DFT results

Crystal & Symmetry & Case & Method & Remark & Formation energy [eV] \\
\hline
SrPd3O4 & Pm-3n & neutral strontium-on-palladium antisite, 32 atoms per supercell, pure elements as reference & vdW-DF-cx & doubtful: it includes the strain energy of another functional's geometry & -3.20 \\
Hf2TiCN2 & P3m1 & neutral N vacancy (site 1 of 4), 36-atom cell, from the pure elements & PET-OMat-S (machine-learned potential) & - & 3.06 \\
KBa4Sb3O & I4/mcm & neutral interstitial oxygen, 36 atoms per supercell, pure elements as reference & MACE-MPA-0 (machine-learned potential) & - & -2.50 \\
InCu7O4 & C2/m & neutral copper vacancy (site 4 of 4), 24 atoms per supercell, pure elements as reference & DFT-PBEsol & - & 0.40 \\
PbFCl-type CaFBr & P4/nmm & neutral O interstitial, 24-atom cell, from the pure elements & DFT (LDA) & doubtful: it includes the strain energy of another functional's geometry & -0.01 \\
Al2InGa9N12 & Cm & neutral nitrogen vacancy (site 1 of 8), 24 atoms per supercell, pure elements as reference & PET-MAD-S 1.6 (machine-learned potential) & - & 2.74 \\
Cs2NaCl3 & P-3m1 & neutral chlorine vacancy (3-fold site), 24 atoms per supercell, pure elements as reference & MACE-MPA-0 (machine-learned potential) & - & 3.82 \\
NaInSe2 & R-3m & neutral sodium-on-indium antisite, 28 atoms per supercell, pure elements as reference & DFT-PBEsol & - & 1.43 \\
ordered SrIn0.5Al3.5 & C2 & neutral strontium vacancy, 30 atoms per supercell, pure elements as reference & PET-MAD-S 1.6 (machine-learned potential) & - & 2.92 \\
Sn4SSeTe2 & P2/m & neutral sulfur-on-tellurium antisite (site 1 of 2), -1.5% biaxial epitaxial strain on (001) (ordered-phase indexing), 32-atom simulation cell, elemental phases as reference & DFT-r2SCAN & doubtful: it includes the strain energy of another functional's geometry & -0.16 \\
boron phosphide (BP) & Imm2 & neutral boron vacancy, (110) biaxial strain ε = -1.2%, 32-atom cell, P-rich limit & DFT-PBEsol & - & 3.02 \\
NbWMo2S8 & P3m1 & neutral molybdenum vacancy (site 2 of 2), 36 atoms per supercell, pure elements as reference & rev-vdW-DF2 & doubtful: it includes the strain energy of another functional's geometry & 6.79 \\
ordered In0.5Al0.5Sb & P-4m2 & neutral aluminum vacancy, 32 atoms per supercell, pure elements as reference & DFT-r2SCAN & - & 2.95 \\
Ti6AlSiC4 & P-6m2 & neutral carbon vacancy (site 2 of 2), 48 atoms per supercell, pure elements as reference & DFT-PBEsol & - & 2.36 \\
ordered WS1.5Se0.5 & P-3m1 & neutral tungsten vacancy (next to 3 S and 3 Se), 36 atoms per supercell, pure elements as reference & DFT-r2SCAN & doubtful: it includes the strain energy of another functional's geometry & 5.41 \\
AlBNP & R3m & neutral P interstitial, 28-atom cell, from the pure elements & TPSS & doubtful: it includes the strain energy of another functional's geometry & 5.72 \\
PbSb4Te7 & P-3m1 & neutral antimony vacancy (site 2 of 2), 36 atoms per supercell, pure elements as reference & rVV10 & - & 1.83 \\
ordered AlAs0.5Sb0.5 & R3m & neutral arsenic-on-antimony antisite, 28 atoms per supercell, pure elements as reference & DFT-r2SCAN & - & -0.82 \\
ordered MgSe0.75Te0.25 & Cm & neutral selenium-on-magnesium antisite (site 2 of 4), 32 atoms per supercell, pure elements as reference & DFT-PBEsol & - & 3.43 \\
ordered Sn0.75Ge0.25O2 & Immm & neutral oxygen vacancy (site 1 of 3), 24 atoms per supercell, pure elements as reference & PW91 & doubtful: it includes the strain energy of another functional's geometry & 3.67 \\
tungsten phosphide (WP) & P-6m2 & neutral tungsten vacancy, 36-site supercell, μ_W at the W-rich limit & DFT-PBE & - & 0.84 \\
CuAl7 & Cmmm & neutral Al vacancy (next to 11 Al and 1 Cu), 32-atom cell, Cu-rich & PET-OMat-S (machine-learned potential) & - & 0.42 \\
Janus PtSSe & P3m1 & neutral S vacancy, 27-atom cell, from the pure elements & PBE+D3(BJ) & - & 2.22 \\
In3P2As & Imm2 & neutral As-on-P antisite, 30-atom cell, from the pure elements & DFT-r2SCAN & doubtful: it includes the strain energy of another functional's geometry & 0.01 \\
titanium monohydride (TiH) & Fm-3m & neutral interstitial hydrogen, 54-site supercell, μ_H at the H-rich limit & DFT-PBEsol & - & -0.49 \\
InGa3Se3S & P3m1 & neutral H interstitial, 32-atom cell, from the pure elements & rev-vdW-DF2 & doubtful: it includes the strain energy of another functional's geometry & 1.43 \\
Heusler Co2MnGa & - & neutral cobalt vacancy, 32 atoms per supercell, pure elements as reference & DFT-r2SCAN & doubtful: it includes the strain energy of another functional's geometry & 1.12 \\
ordered In0.5Al0.5N & Pmc2_1 & neutral indium vacancy, 32 atoms per supercell, pure elements as reference & DFT-PBEsol & doubtful: it includes the strain energy of another functional's geometry & 6.20 \\
CdHgSSe & R3m & neutral sulfur-on-selenium antisite, 28 atoms per supercell, pure elements as reference & SevenNet-l3i5 (machine-learned potential) & - & 0.00 \\
W2MoGeSi5 & Cm & neutral germanium-on-silicon antisite (next to 1 Mo, 5 Si and 4 W), 27 atoms per supercell, pure elements as reference & r²SCAN+SOC & doubtful: it includes the strain energy of another functional's geometry & 0.73 \\
RhAl3 & Pm-3m & neutral hydrogen at an interstitial site, 32-site supercell, μ_Al at the Al-rich limit & DFT-PBE & doubtful: it includes the strain energy of another functional's geometry & 1.22 \\
ScYO3 & C2/m & neutral Sc vacancy, 30-atom cell, from the pure elements & DFT-PBE & doubtful: it includes the strain energy of another functional's geometry & 11.58 \\